Calculated properties

When ZrN in Fm-3m (tensile axis ∥ [111], all other σ<sub>ij</sub> = 0) is calculated with r²SCAN, the small-strain Young's modulus is 327 GPa. When TiO<sub>2</sub> in P4<sub>2</sub>/mnm (rutile-type, pulled along [110] with all other stress components at zero) is calculated with r²SCAN, the small-strain Young's modulus is 422 GPa.